Simulation summary

- amorphous Ga-Zn oxide (Ga:Zn = 2:1), Ga atom (bonded to 4 O; 2.42 Å from the defect) at an O vacancy (charge +2; the missing O was bonded to 2 Ga and 1 Zn; nearest metals Ga at 2.3 Å, Zn at 2.3 Å, Ga at 2.4 Å, Ga at 3.1 Å and Ga at 3.4 Å): HSE06 on r2SCAN geometries (remark: such values missed their lab check; a learned potential made the glass) ⁷¹Ga quadrupole coupling constant (C_Q) 13.4 MHz
- B substituting for Si at the coincidence interface of Si-terminated CoSi2(111) with bcc Ta(110), most stable site, one solute atom per 1.22 nm², matched at 5:8 surface cells, rotated by 24.7°, Ta strained by 0.5% and -1.5%: r2SCAN (remark: an idealized interface, with no sites tried inside the Ta) d_min(B-Co) at the B solute 1.91 Å, d_min(B-Si) at the B solute 2.18 Å, d_min(B-Ta) at the B solute 2.35 Å, Bader charge of solute B -0.55 e, site volume of the B solute from Voronoi tessellation 10.4 Å3
- amorphous indium-zinc oxide (1:2 In:Zn), O atom (neighbours Zn at 1.90 Å (which has 4 O), Zn at 1.91 Å (4 O), Zn at 1.92 Å (4 O); 2.16 Å from the defect) at an O vacancy (charge 0; the missing O was bonded to 2 In and 2 Zn; nearest metals Zn at 2.1 Å, Zn at 2.2 Å, In at 2.3 Å, In at 2.6 Å and Zn at 3.3 Å): LAK with a full core hole on r2SCAN geometries (remark: such values missed their lab check; a learned potential made the glass) O K-edge absorption onset shift relative to the same atom without the defect -0.56 eV, O K-edge absorption centroid shift relative to the same atom without the defect -0.14 eV
- CoFe (Pm-3m): PBEsol lattice constant a 2.802 Å; vs measured: a = 2.85 Å (simple cubic)